{"compound": "H interstitial in amorphous In-Y-O (In:Y = 5:1)", "method": "r2SCAN", "remark": "a learned potential made the glass; probably too shallow; leaves out levels buried in the valence band", "standard deviation over sites of the filled Kohn-Sham level of H (charge -1) [eV]": 0.14}